Computed values

1. Li2MgIn (Fm-3m), (110) surface, 9.4 Å film: r2SCAN+SOC work function 3.64 eV
2. Cs4Ca2Cl4IBr3 (Amm2): PET-OMAD-S (machine-learned potential) volume 37.0 Å³ per atom